DFT results

crystal & symmetry & functional & result \\
\hline
MgZnAl & Pnma & r²SCAN & first-neighbor distance r(Zn–Al) 2.55 Å; first-neighbor distance r(Mg–Zn) 2.84 Å \\
RbTl2VF6 & P2_1/c & r2SCAN+U & size of the spin moment per vanadium atom with spin-orbit interaction included 1.53 μB; net spin moment with SOC 2.00 μB per formula unit \\
Sc2Ti2CSb2 & I4/mmm & r²SCAN & Sb 5s electron count per atom (filled states) 1.6; occupied Sb 5s band center relative to the Fermi level -10.28 eV; Sb 5p electron count per atom (filled states) 3.9; occupied Sb 5p band center relative to the Fermi level -3.56 eV \\
CaPd2Al & R-3m & r²SCAN & hyperbolic bandwidth 0.39 eV; mean imaginary part of the interband dielectric function from 800 to 2500 nm 7.5 \\